DFT results

* silicon carbide (SiC) (P3m1), Se incorporated on the C sublattice (site 5 of 5), substitution level 1/20: r²SCAN substitution energy E_sub 4.05 eV
* PbCdSn2Se2S2 (C2/m): GGA-PBEsol D_calc 6.551 g/cm^3, average nearest-neighbour interatomic distance 2.816 angstrom, unit-cell parameter a 13.53 angstrom, unit-cell parameter b 4.103 angstrom, c lattice constant 7.210 angstrom, cell angle beta (conventional cell) 99.41 °
* BeCu₂SiTe₄ (I-42m), Bi incorporated on the Te sublattice, substitution level 1/16: GGA-PBEsol (remark: doubtful) substitution energy E_sub 1.07 eV
* Pb4SnSSe4 (C2/m), (110) surface, 8.1 Å film: DFT-LDA ionization energy 4.88 eV
* Ni₆BSn₂ (Fm-3m): r²SCAN average volume per atom 12.0 Å³/atom
* 1T-titanium diselenide: optPBE-vdW N(E) within ~0.4 eV of EF 0.344 states/eV per atom
* Ba2Cd2Sb3 (C2/m), neutral Ba vacancy (10-fold site), 28-atom cell, from the pure elements: r²SCAN formation energy E_f 4.41 eV
* La6BiSe5 (C2/m): SOGGA N(E) within ~0.4 eV of EF 0.578 states/eV per atom
* Ba2ZnIn (Fm-3m), (110) surface, 8.7 Å film: GGA-PBEsol calculated energy gap 0.00 eV
* Hf₂ZrTiN₄ (R-3m), (11-20) face, 6.3 Å thick film: HSE (remark: doubtful) N(E) within ~0.2 eV of EF 0.395 states/eV per atom
* CsRbNiBi₂ (Cmcm): r²SCAN heat of formation -0.33 eV atom⁻¹
* SrPt₂ZnGe, (100)-oriented slab, thickness t ≈ 9 Å (ordered-cell indices): GGA-PBEsol (remark: doubtful) N(E) within ~0.2 eV of EF 0.443 states/eV per atom
* Nb₆PtGe (Pm-3), neutral Pt vacancy, supercell size: 32 atoms, reference: pure elements: MACE-MPA-0 (machine-learned potential) formation energy E_f 4.12 eV
* MgYCu₂ (Fm-3m), Pd incorporated on the Cu sublattice, 12.5% Pd doping: GGA-PBEsol N(E) within ~0.4 eV of EF 0.626 states/eV per atom
* ordered Zr₂Ge₀.₅Si₀.₅ (P4/mcc): PET-OMat-S (machine-learned potential) c44 101.0 GPa, polycrystalline Poisson's ratio ν (Hill average) 0.211, polycrystalline longitudinal sound velocity 6.037 km/s, transverse sound velocity vt of the polycrystalline aggregate 3.655 km/s, ΘD (elastic) 444.6 K
* Zn₄C₄PN₇ (P1): GGA-PBEsol energy relative to the composition-weighted average of ZnCN₂ and ZnCP₂ in their I-42d forms 18.88 meV/atom